Relaxed structures from a DFT study of Zn at the coincidence interface of Ir(111) with Ta-terminated WC-type TaN(0001)

They can include metastable forms and reference structures, such as a clean host or a free molecule. Learned potentials proposed many of the starting structures, and made any amorphous part.

A slab (Ir96N39Ta52Zn, net moment 2.5 μB), relaxed in r2SCAN with the first 42 atoms held:
188
Lattice="10.8748 0 0 -5.4374 9.4178 0 0 0 34.94" pbc="T T F"
N 0.794 2.904 13.614
N 3.691 3.576 13.62
N -1.304 5.081 13.62
N 1.628 5.771 13.597
N 4.528 6.481 13.614
N -0.437 7.926 13.614
N 2.497 8.654 13.62
N 2.89 0.687 13.651
N 5.841 1.395 13.658
N 8.748 2.189 13.658
N 6.608 4.309 13.658
N -3.405 7.219 13.651
N 5.399 9.405 13.651
Ta 4.644 0.145 15.103
Ta 7.623 0.894 15.105
Ta -0.446 1.777 15.103
Ta 2.394 2.377 15.102
Ta 5.282 3.017 15.105
Ta 8.292 3.983 15.105
Ta 0.354 4.648 15.075
Ta 3.237 5.228 15.075
Ta 6.123 5.971 15.103
Ta -1.693 6.804 15.102
Ta 1.293 7.435 15.075
Ta 4.184 8.131 15.102
Ta -3.809 8.91 15.086
Ir 1.628 5.771 17.238
Ir 1.616 1.017 17.322
Ir 0.355 3.316 17.318
Ir 3.124 3.526 17.295
Ir -1.064 5.597 17.295
Ir 4.391 5.895 17.318
Ir 0.139 8.101 17.318
Ir 5.751 8.137 17.322
Ir -2.483 8.158 17.322
Ir 2.824 8.189 17.295
Ir 9.727 0.962 17.374
Ir 4.289 1.16 17.374
Ir 7.18 5.771 17.374
Ir 6.96 1.103 17.509
Ir 8.442 3.304 17.509
Ir 5.795 3.487 17.509
Zn 5.396 9.395 4.519
Ta 4.567 0.217 6.508
Ta 7.504 0.937 6.496
Ta -0.48 1.72 6.505
Ta 2.451 2.374 6.494
Ta 5.393 3.113 6.503
Ta 8.314 3.847 6.508
Ta 0.367 4.564 6.501
Ta 3.297 5.278 6.502
Ta 6.223 6.032 6.495
Ta -1.714 6.74 6.505
Ta 1.21 7.455 6.501
Ta 4.098 8.146 6.503
Ta -3.753 8.895 6.506
N 2.898 0.703 7.97
N 5.816 1.425 7.964
N 8.726 2.159 7.971
N 0.796 2.882 7.967
N 3.719 3.59 7.96
N 6.643 4.324 7.964
N -1.304 5.05 7.969
N 1.626 5.767 7.964
N 4.554 6.48 7.966
N -3.385 7.211 7.971
N -0.46 7.944 7.969
N 2.455 8.668 7.967
N 5.393 9.394 7.954
Ta 4.56 0.216 9.363
Ta 7.486 0.943 9.36
Ta -0.462 1.665 9.356
Ta 2.466 2.388 9.356
Ta 5.393 3.112 9.36
Ta 8.316 3.841 9.364
Ta 0.372 4.564 9.355
Ta 3.301 5.284 9.353
Ta 6.226 6.011 9.359
Ta -1.72 6.737 9.361
Ta 1.211 7.462 9.355
Ta 4.141 8.188 9.353
Ta -3.811 8.911 9.358
N 2.885 0.696 10.798
N 5.817 1.422 10.799
N 8.738 2.153 10.799
N 0.792 2.872 10.789
N 3.72 3.588 10.789
N 6.642 4.32 10.799
N -1.307 5.048 10.792
N 1.628 5.77 10.78
N 4.556 6.495 10.789
N -3.396 7.219 10.799
N -0.463 7.943 10.791
N 2.471 8.673 10.79
N 5.394 9.397 10.793
Ta 4.565 0.209 12.232
Ta 7.494 0.944 12.236
Ta -0.462 1.677 12.23
Ta 2.466 2.384 12.226
Ta 5.391 3.104 12.236
Ta 8.312 3.846 12.237
Ta 0.37 4.569 12.213
Ta 3.297 5.282 12.213
Ta 6.218 6.008 12.231
Ta -1.724 6.739 12.227
Ta 1.217 7.461 12.213
Ta 4.142 8.189 12.225
Ta -3.809 8.91 12.232
Ir 0.255 0.256 19.609
Ir 2.976 0.298 19.609
Ir 8.368 0.261 19.647
Ir 1.656 2.65 19.619
Ir 4.361 2.688 19.647
Ir -2.409 4.944 19.648
Ir 0.295 4.964 19.613
Ir 2.991 5.019 19.614
Ir -3.785 7.34 19.609
Ir -1.088 7.306 19.619
Ir 1.596 7.329 19.614
Ir 4.316 7.355 19.619
Ir 5.65 0.263 19.651
Ir -1.049 2.59 19.651
Ir 7.066 2.631 19.712
Ir 5.721 5.042 19.651
Ir 0.288 1.833 21.84
Ir 2.994 1.85 21.842
Ir -1.07 4.181 21.846
Ir 1.644 4.199 21.836
Ir 4.354 4.227 21.846
Ir -2.448 6.549 21.842
Ir 0.26 6.543 21.836
Ir 2.982 6.569 21.836
Ir 5.709 6.578 21.839
Ir -3.809 8.909 21.831
Ir -1.112 8.9 21.84
Ir 1.602 8.902 21.846
Ir 4.341 8.912 21.843
Ir 5.695 1.847 21.861
Ir 8.431 1.835 21.861
Ir 7.073 4.211 21.861
Ir 1.63 1.06 24.075
Ir 4.344 1.055 24.072
Ir 7.064 1.057 24.069
Ir 9.791 1.061 24.072
Ir 0.274 3.415 24.067
Ir 2.989 3.415 24.066
Ir 5.704 3.419 24.069
Ir 8.429 3.415 24.068
Ir -1.091 5.768 24.066
Ir 1.627 5.77 24.057
Ir 4.344 5.775 24.068
Ir 7.062 5.775 24.071
Ir -2.452 8.123 24.076
Ir 0.266 8.12 24.067
Ir 2.986 8.126 24.066
Ir 5.706 8.127 24.075
Ir 0.271 0.276 26.282
Ir 2.988 0.274 26.281
Ir 5.706 0.274 26.278
Ir 8.426 0.276 26.277
Ir -1.088 2.631 26.278
Ir 1.631 2.631 26.279
Ir 4.347 2.629 26.276
Ir 7.066 2.631 26.276
Ir -2.45 4.985 26.276
Ir 0.271 4.984 26.276
Ir 2.987 4.987 26.276
Ir 5.705 4.987 26.278
Ir -3.81 7.34 26.282
Ir -1.091 7.336 26.279
Ir 1.627 7.338 26.276
Ir 4.345 7.342 26.279
Ir 5.707 1.845 28.449
Ir 8.426 1.846 28.448
Ir -1.089 4.198 28.448
Ir 1.632 4.199 28.448
Ir 4.349 4.2 28.448
Ir 7.066 4.2 28.448
Ir 0.268 6.553 28.448
Ir 2.987 6.556 28.448
Ir 1.627 8.909 28.448
Ir 0.271 1.847 28.451
Ir 2.991 1.844 28.452
Ir -2.452 6.553 28.451
Ir 5.705 6.555 28.451
Ir -3.809 8.909 28.453
Ir -1.089 8.907 28.451
Ir 4.348 8.912 28.452

A slab (Ir95N39Ta52Zn, net moment 4 μB), relaxed in r2SCAN with the first 42 atoms held:
187
Lattice="10.8748 0 0 -5.4374 9.4178 0 0 0 34.94" pbc="T T F"
N 0.794 2.904 13.614
N 3.691 3.576 13.62
N -1.304 5.081 13.62
N 1.628 5.771 13.597
N 4.528 6.481 13.614
N -0.437 7.926 13.614
N 2.497 8.654 13.62
N 2.89 0.687 13.651
N 5.841 1.395 13.658
N 8.748 2.189 13.658
N 6.608 4.309 13.658
N -3.405 7.219 13.651
N 5.399 9.405 13.651
Ta 4.644 0.145 15.103
Ta 7.623 0.894 15.105
Ta -0.446 1.777 15.103
Ta 2.394 2.377 15.102
Ta 5.282 3.017 15.105
Ta 8.292 3.983 15.105
Ta 0.354 4.648 15.075
Ta 3.237 5.228 15.075
Ta 6.123 5.971 15.103
Ta -1.693 6.804 15.102
Ta 1.293 7.435 15.075
Ta 4.184 8.131 15.102
Ta -3.809 8.91 15.086
Ir 1.628 5.771 17.238
Ir 1.616 1.017 17.322
Ir 0.355 3.316 17.318
Ir 3.124 3.526 17.295
Ir -1.064 5.597 17.295
Ir 4.391 5.895 17.318
Ir 0.139 8.101 17.318
Ir 5.751 8.137 17.322
Ir -2.483 8.158 17.322
Ir 2.824 8.189 17.295
Ir 9.727 0.962 17.374
Ir 4.289 1.16 17.374
Ir 7.18 5.771 17.374
Ir 6.96 1.103 17.509
Ir 8.442 3.304 17.509
Ir 5.795 3.487 17.509
Ta 4.556 0.216 6.505
Ta 7.484 0.942 6.506
Ta -0.464 1.665 6.505
Ta 2.465 2.388 6.504
Ta 5.393 3.113 6.506
Ta 8.319 3.838 6.506
Ta 0.372 4.562 6.5
Ta 3.302 5.287 6.5
Ta 6.229 6.012 6.505
Ta -1.72 6.736 6.504
Ta 1.209 7.462 6.5
Ta 4.138 8.186 6.504
Ta -3.81 8.909 6.507
N 2.883 0.697 7.97
N 5.811 1.423 7.97
N 8.739 2.149 7.97
N 0.792 2.872 7.966
N 3.72 3.595 7.966
N 6.646 4.321 7.97
N -1.302 5.046 7.966
N 1.628 5.77 7.961
N 4.557 6.495 7.966
N -3.393 7.22 7.97
N -0.464 7.944 7.966
N 2.466 8.67 7.966
N 5.394 9.394 7.97
Ta 4.557 0.215 9.36
Ta 7.486 0.942 9.361
Ta -0.463 1.667 9.36
Ta 2.465 2.388 9.357
Ta 5.393 3.112 9.361
Ta 8.318 3.84 9.361
Ta 0.372 4.564 9.351
Ta 3.301 5.286 9.351
Ta 6.227 6.012 9.36
Ta -1.72 6.737 9.357
Ta 1.211 7.462 9.351
Ta 4.139 8.187 9.357
Ta -3.809 8.91 9.362
N 2.886 0.696 10.799
N 5.815 1.421 10.799
N 8.738 2.153 10.799
N 0.792 2.873 10.789
N 3.721 3.59 10.789
N 6.643 4.319 10.799
N -1.307 5.048 10.789
N 1.628 5.771 10.778
N 4.556 6.495 10.789
N -3.395 7.218 10.799
N -0.463 7.943 10.789
N 2.47 8.673 10.789
N 5.394 9.397 10.798
Ta 4.565 0.209 12.232
Ta 7.494 0.944 12.236
Ta -0.461 1.677 12.232
Ta 2.466 2.384 12.226
Ta 5.391 3.104 12.236
Ta 8.312 3.846 12.236
Ta 0.37 4.569 12.212
Ta 3.297 5.282 12.212
Ta 6.218 6.008 12.232
Ta -1.724 6.738 12.226
Ta 1.217 7.461 12.212
Ta 4.142 8.189 12.226
Ta -3.809 8.91 12.234
Ir 0.256 0.257 19.607
Ir 2.977 0.297 19.608
Ir 8.367 0.262 19.647
Ir 1.656 2.65 19.617
Ir 4.363 2.689 19.646
Ir -2.409 4.943 19.647
Ir 0.294 4.964 19.613
Ir 2.992 5.019 19.613
Ir -3.786 7.34 19.608
Ir -1.088 7.307 19.617
Ir 1.597 7.329 19.613
Ir 4.318 7.356 19.617
Ir 5.65 0.264 19.651
Ir -1.05 2.591 19.652
Ir 7.066 2.631 19.723
Ir 5.722 5.041 19.651
Ir 0.291 1.833 21.836
Ir 2.992 1.85 21.838
Ir -1.068 4.182 21.843
Ir 1.644 4.199 21.833
Ir 4.352 4.229 21.843
Ir 0.261 6.543 21.834
Ir -2.447 6.551 21.839
Ir 2.982 6.569 21.833
Ir 5.709 6.58 21.836
Ir -3.809 8.91 21.835
Ir -1.112 8.898 21.836
Ir 1.602 8.9 21.843
Ir 4.343 8.911 21.839
Ir 5.692 1.845 21.871
Ir 8.435 1.833 21.871
Ir 7.073 4.216 21.871
Ir 1.63 1.058 24.077
Ir 4.349 1.058 24.062
Ir 7.066 1.053 24.072
Ir 9.787 1.065 24.062
Ir 0.275 3.413 24.066
Ir 2.988 3.413 24.064
Ir 5.701 3.42 24.073
Ir 8.433 3.419 24.073
Ir -1.091 5.771 24.065
Ir 1.629 5.77 24.056
Ir 4.347 5.777 24.067
Ir 7.064 5.77 24.062
Ir -2.454 8.125 24.078
Ir 0.264 8.121 24.066
Ir 2.99 8.126 24.065
Ir 5.709 8.128 24.078
Ir 0.288 0.268 26.296
Ir 2.973 0.265 26.295
Ir 5.7 0.278 26.269
Ir 8.433 0.282 26.268
Ir -1.087 2.623 26.27
Ir 1.633 2.614 26.284
Ir 4.349 2.622 26.267
Ir 7.066 2.631 26.279
Ir -2.457 4.991 26.267
Ir 0.272 4.985 26.271
Ir 2.99 4.985 26.27
Ir 5.713 4.991 26.27
Ir -1.104 7.346 26.285
Ir 1.629 7.339 26.271
Ir -3.809 7.359 26.295
Ir 4.362 7.35 26.285
Ir 5.694 1.836 28.443
Ir 8.44 1.84 28.442
Ir 0.261 1.884 28.446
Ir 3 1.877 28.447
Ir -1.091 4.199 28.445
Ir 1.632 4.194 28.446
Ir 4.351 4.199 28.445
Ir 7.068 4.217 28.442
Ir -2.426 6.528 28.446
Ir 5.681 6.53 28.447
Ir 0.266 6.554 28.446
Ir 2.994 6.561 28.445
Ir -1.054 8.899 28.445
Ir 1.629 8.912 28.445
Ir 4.313 8.902 28.447
Zn -3.809 8.909 28.701

A slab (Ir95N39Ta52Zn, net moment 3.9 μB), relaxed in r2SCAN with the first 42 atoms held:
187
Lattice="10.8748 0 0 -5.4374 9.4178 0 0 0 34.94" pbc="T T F"
N 0.794 2.904 13.614
N 3.691 3.576 13.62
N -1.304 5.081 13.62
N 1.628 5.771 13.597
N 4.528 6.481 13.614
N -0.437 7.926 13.614
N 2.497 8.654 13.62
N 2.89 0.687 13.651
N 5.841 1.395 13.658
N 8.748 2.189 13.658
N 6.608 4.309 13.658
N -3.405 7.219 13.651
N 5.399 9.405 13.651
Ta 4.644 0.145 15.103
Ta 7.623 0.894 15.105
Ta -0.446 1.777 15.103
Ta 2.394 2.377 15.102
Ta 5.282 3.017 15.105
Ta 8.292 3.983 15.105
Ta 0.354 4.648 15.075
Ta 3.237 5.228 15.075
Ta 6.123 5.971 15.103
Ta -1.693 6.804 15.102
Ta 1.293 7.435 15.075
Ta 4.184 8.131 15.102
Ta -3.809 8.91 15.086
Ir 1.628 5.771 17.238
Ir 1.616 1.017 17.322
Ir 0.355 3.316 17.318
Ir 3.124 3.526 17.295
Ir -1.064 5.597 17.295
Ir 4.391 5.895 17.318
Ir 0.139 8.101 17.318
Ir 5.751 8.137 17.322
Ir -2.483 8.158 17.322
Ir 2.824 8.189 17.295
Ir 9.727 0.962 17.374
Ir 4.289 1.16 17.374
Ir 7.18 5.771 17.374
Ir 6.96 1.103 17.509
Ir 8.442 3.304 17.509
Ir 5.795 3.487 17.509
Ta 4.556 0.216 6.506
Ta 7.484 0.942 6.506
Ta -0.464 1.665 6.506
Ta 2.465 2.388 6.504
Ta 5.393 3.113 6.506
Ta 8.319 3.838 6.506
Ta 0.372 4.562 6.5
Ta 3.302 5.287 6.5
Ta 6.229 6.012 6.506
Ta -1.72 6.736 6.504
Ta 1.209 7.462 6.5
Ta 4.138 8.186 6.504
Ta -3.809 8.91 6.507
N 2.883 0.697 7.97
N 5.811 1.423 7.971
N 8.739 2.149 7.971
N 0.792 2.872 7.966
N 3.72 3.595 7.966
N 6.646 4.321 7.971
N -1.302 5.046 7.966
N 1.628 5.77 7.961
N 4.557 6.495 7.966
N -3.393 7.22 7.97
N -0.464 7.944 7.966
N 2.466 8.67 7.966
N 5.394 9.394 7.97
Ta 4.557 0.215 9.36
Ta 7.486 0.942 9.361
Ta -0.463 1.667 9.36
Ta 2.465 2.388 9.357
Ta 5.393 3.112 9.361
Ta 8.318 3.84 9.361
Ta 0.372 4.564 9.351
Ta 3.301 5.286 9.351
Ta 6.227 6.012 9.36
Ta -1.72 6.737 9.357
Ta 1.211 7.462 9.351
Ta 4.139 8.187 9.357
Ta -3.809 8.91 9.362
N 2.886 0.696 10.799
N 5.815 1.421 10.8
N 8.738 2.153 10.8
N 0.792 2.873 10.789
N 3.721 3.59 10.789
N 6.643 4.319 10.8
N -1.307 5.048 10.789
N 1.628 5.771 10.778
N 4.556 6.495 10.789
N -3.395 7.218 10.799
N -0.463 7.943 10.789
N 2.47 8.673 10.789
N 5.394 9.397 10.799
Ta 4.565 0.209 12.232
Ta 7.494 0.944 12.236
Ta -0.462 1.677 12.232
Ta 2.466 2.384 12.226
Ta 5.391 3.104 12.236
Ta 8.312 3.846 12.236
Ta 0.37 4.569 12.212
Ta 3.297 5.282 12.212
Ta 6.218 6.008 12.232
Ta -1.724 6.738 12.226
Ta 1.217 7.461 12.212
Ta 4.142 8.189 12.226
Ta -3.809 8.91 12.234
Ir 0.258 0.259 19.609
Ir 2.976 0.3 19.608
Ir 5.647 0.266 19.65
Ir -1.047 2.591 19.647
Ir 1.657 2.652 19.618
Ir 4.362 2.689 19.646
Ir 0.296 4.965 19.609
Ir 2.993 5.018 19.614
Ir 5.722 5.042 19.648
Ir -3.784 7.342 19.606
Ir -1.088 7.308 19.616
Ir 1.594 7.327 19.621
Ir 4.324 7.353 19.627
Ir 8.37 0.271 19.654
Ir 7.064 2.633 19.71
Ir -2.408 4.945 19.652
Ir 0.287 1.835 21.838
Ir 2.994 1.852 21.84
Ir -1.073 4.184 21.848
Ir 1.642 4.2 21.835
Ir 4.355 4.229 21.844
Ir -2.447 6.546 21.846
Ir 0.262 6.546 21.832
Ir 2.982 6.571 21.833
Ir 5.708 6.581 21.835
Ir -3.808 8.91 21.83
Ir -1.112 8.9 21.838
Ir 1.602 8.903 21.842
Ir 4.34 8.913 21.84
Ir 8.431 1.833 21.857
Ir 5.695 1.85 21.86
Ir 7.076 4.213 21.864
Ir 1.631 1.062 24.073
Ir 4.343 1.056 24.069
Ir 7.064 1.059 24.066
Ir 9.793 1.062 24.069
Ir 0.264 3.423 24.072
Ir 2.99 3.417 24.063
Ir 5.715 3.427 24.073
Ir 8.43 3.406 24.067
Ir -1.082 5.775 24.063
Ir 1.629 5.771 24.054
Ir 4.344 5.776 24.065
Ir 7.054 5.781 24.071
Ir -2.452 8.112 24.08
Ir 0.266 8.123 24.065
Ir 2.987 8.127 24.063
Ir 5.707 8.13 24.072
Zn -2.449 4.986 26.247
Ir 0.273 0.278 26.277
Ir 2.988 0.275 26.283
Ir 5.705 0.277 26.272
Ir 8.427 0.273 26.267
Ir -1.082 2.619 26.283
Ir 1.631 2.632 26.28
Ir 4.348 2.632 26.277
Ir 7.06 2.618 26.281
Ir 0.286 4.989 26.281
Ir 2.989 4.987 26.271
Ir 5.692 4.99 26.283
Ir -1.081 7.349 26.284
Ir 1.632 7.342 26.267
Ir 4.342 7.346 26.269
Ir -3.818 7.353 26.287
Ir 5.708 1.844 28.449
Ir 8.426 1.857 28.439
Ir -1.103 4.209 28.416
Ir 1.633 4.205 28.447
Ir 4.347 4.206 28.448
Ir 7.078 4.209 28.416
Ir -2.451 6.54 28.42
Ir 0.26 6.549 28.438
Ir 2.988 6.558 28.442
Ir 5.714 6.551 28.442
Ir -1.087 8.909 28.45
Ir 1.627 8.912 28.442
Ir 4.348 8.914 28.447
Ir 0.269 1.846 28.45
Ir 2.991 1.846 28.453
Ir -3.813 8.911 28.453
